Task: estimate the vdW-DF3-opt2 result for In₃Ga₅TeSe₇ [P3m1, trigonal].
Answer: calculated gap between filled and empty levels 0.000 eV

Q: What does DFT-LDA give for a neutral mercury interstitial (Hgᵢ) in CdHg₂Te₃ [Pmm2, orthorhombic] (24-atom supercell)?
A: The calculated gap between filled and empty levels is 0.000 eV and the calculated widest gap near the Fermi level is 0.234 eV.

Q: What does r²SCAN+SOC give for a neutral lead-on-tin antisite (PbSn) in Pb₃SnS₄ [P1̄, triclinic] (32-atom supercell)?
A: The calculated gap between filled and empty levels is 0.000 eV.

Task: estimate the r²SCAN+rVV10 result for La₂PtN₂ [I4/mmm, tetragonal].
Answer: calculated gap between filled and empty levels 0.000 eV

Q: What does HSE06 hybrid DFT give for the neutral hafnium vacancy (VHf) (4-fold site) in ScHf₂NbO₈ [I4̄, tetragonal] (24-atom supercell)?
A: The calculated gap between filled and empty levels is 2.141 eV, the net spin moment of the cell is 4 μB and the largest spin moment on one atom is 0.828 μB.

Q: What does HSE03 give for neutral copper at an interstitial site (Cuᵢ) in chromium(V) fluoride [C2/c, monoclinic] (36-atom supercell)?
A: The calculated gap between filled and empty levels is 0.216 eV, the net spin moment of the cell is 11 μB and the largest spin moment on one atom is 1.667 μB.

Q: What does r²SCAN0 give for Ba2Ag2AsSb [P-6m2]?
A: The calculated gap between filled and empty levels is 1.240 eV.

Task: estimate the HSE06 hybrid DFT result for rhodium incorporated on the silicon sublattice (RhSi) in orthorhombic silicon(IV) sulfide (10% Rh-doped).
Answer: calculated gap between filled and empty levels 1.429 eV, net spin moment of the cell 1 μB and largest spin moment on one atom 0.490 μB